Zn₂GaAl₃O₈ [R3̄m], point defect In_Zn, 1 in 4; PW91 (remark: doubtful); net magnetic moment of the simulation cell (spin only) 0.107 μB; largest local spin magnetic moment μ_spin 0.020 μB
Hf₂IrAgSn₂ [R3m], point defect Ir_Hf[0] (10-fold site), 24-atom cell; DFT (LDA) (remark: doubtful: the moment doesn't fit the electron count, so bands are partly filled on this k-mesh); net magnetic moment of the simulation cell (spin only) 0.548 μB; largest local spin magnetic moment μ_spin 0.212 μB
Cu₂GaAlO₄ [C2/m], point defect V_Cu[0], under +2.4% of biaxial strain in the (10-10) plane, 32-atom cell; DFT (LDA) (remark: doubtful); net magnetic moment of the simulation cell (spin only) 0.002 μB; largest local spin magnetic moment μ_spin 0.001 μB
MgO [Fm-3m], Fe substituting for Mg, 1 in 27; DFT-PBE; net magnetic moment of the simulation cell (spin only) 4 μB; largest local spin magnetic moment μ_spin 3.516 μB